Computed values

cubic TaRhGe [No. 216]
functional: DFT (r2SCAN)
calculated derivative of the smallest direct gap with respect to ln V: 0.06 eV
inverse volume compressibility: 200 GPa

triclinic C8H5CuN7O2 [No. 2]
functional: r2SCAN+rVV10
calculated derivative of the smallest direct gap with respect to ln V: 2.30 eV
d ln μ/d ln V of the magnetic moment μ: 0.01
inverse volume compressibility: 14.8 GPa

triclinic stannous sulfate (SnSO4) [No. 2]
functional: r2SCAN+rVV10
calculated derivative of the smallest direct gap with respect to ln V: 2.74 eV
inverse volume compressibility: 25.2 GPa

orthorhombic Ag2BiAlSe4 [No. 31]
functional: r2SCAN+rVV10
calculated derivative of the smallest direct gap with respect to ln V: 3.12 eV
inverse volume compressibility: 33.6 GPa

Bi2NiO6 [P42/mnm]
functional: r2SCAN+U
calculated derivative of the smallest direct gap with respect to ln V: -1.89 eV
d ln μ/d ln V of the magnetic moment μ: 0.05
inverse volume compressibility: 150 GPa

tetragonal CuGa4AlTe8 [No. 111]
functional: r2SCAN+rVV10
calculated derivative of the smallest direct gap with respect to ln V: 2.87 eV
inverse volume compressibility: 39.0 GPa

MnMoN2 [Pbcm]
functional: DFT (r2SCAN)
calculated derivative of the smallest direct gap with respect to ln V: 3.41 eV
d ln μ/d ln V of the magnetic moment μ: 0.46
inverse volume compressibility: 252 GPa

tetragonal Ti3Pt4As4 [No. 121]
functional: DFT (r2SCAN)
calculated derivative of the smallest direct gap with respect to ln V: 0.21 eV
inverse volume compressibility: 141 GPa

monoclinic LaZnFeTiO6 [No. 7]
functional: r2SCAN+U
calculated derivative of the smallest direct gap with respect to ln V: 2.07 eV
d ln μ/d ln V of the magnetic moment μ: 0.00
inverse volume compressibility: 117 GPa

trigonal BaInGaF6 [No. 156]
functional: DFT (r2SCAN)
calculated derivative of the smallest direct gap with respect to ln V: 0.02 eV
inverse volume compressibility: 44.1 GPa

monoclinic SrCuTaS4 [No. 11]
functional: r2SCAN+rVV10
calculated derivative of the smallest direct gap with respect to ln V: 1.04 eV
inverse volume compressibility: 12.7 GPa

monoclinic thallium triborate (TlB3O5) [No. 15]
functional: DFT (r2SCAN)
calculated derivative of the smallest direct gap with respect to ln V: -2.55 eV
inverse volume compressibility: 52.1 GPa

orthorhombic germanium monosulfide (GeS) [No. 44]
functional: r2SCAN+rVV10
calculated derivative of the smallest direct gap with respect to ln V: 0.61 eV
inverse volume compressibility: 13.3 GPa
measured: GeS (alpha-SnS type, Pnma): bulk modulus 40.7 GPa

trigonal W2MoSe2S4 [No. 156]
functional: r2SCAN+rVV10
calculated derivative of the smallest direct gap with respect to ln V: -1.32 eV
inverse volume compressibility: 36.0 GPa

orthorhombic Hg2GeO4 [No. 70]
functional: DFT (r2SCAN)
calculated derivative of the smallest direct gap with respect to ln V: 1.92 eV

cubic Hf2Pt [No. 227]
functional: DFT (r2SCAN)
calculated derivative of the smallest direct gap with respect to ln V: 1.18 eV
inverse volume compressibility: 160 GPa

orthorhombic Al5O3N3 [No. 25]
functional: DFT (r2SCAN)
calculated derivative of the smallest direct gap with respect to ln V: -5.65 eV
inverse volume compressibility: 132 GPa

WMo2Te4Se2 [P-6m2]
functional: r2SCAN+rVV10
calculated derivative of the smallest direct gap with respect to ln V: -1.20 eV
inverse volume compressibility: 31.6 GPa

Ba2CoSi2O7 [C2/c]
functional: r2SCAN+U
calculated derivative of the smallest direct gap with respect to ln V: -0.33 eV
d ln μ/d ln V of the magnetic moment μ: 0.01
inverse volume compressibility: 81.3 GPa

orthorhombic SnB2S4 [No. 66]
functional: DFT (r2SCAN)
calculated derivative of the smallest direct gap with respect to ln V: -0.03 eV
inverse volume compressibility: 49.5 GPa

triclinic Au3ScO6 [No. 2]
functional: DFT (r2SCAN)
calculated derivative of the smallest direct gap with respect to ln V: -7.62 eV
inverse volume compressibility: 90.8 GPa

NaHgPO4 [Cmcm]
functional: DFT (r2SCAN)
calculated derivative of the smallest direct gap with respect to ln V: -2.32 eV
inverse volume compressibility: 67.1 GPa

tetragonal BaCu2GeS4 [No. 121]
functional: DFT (r2SCAN)
calculated derivative of the smallest direct gap with respect to ln V: 3.35 eV
inverse volume compressibility: 58.7 GPa

orthorhombic BaMgSi [No. 62]
functional: DFT (r2SCAN)
calculated derivative of the smallest direct gap with respect to ln V: -0.96 eV
inverse volume compressibility: 29.4 GPa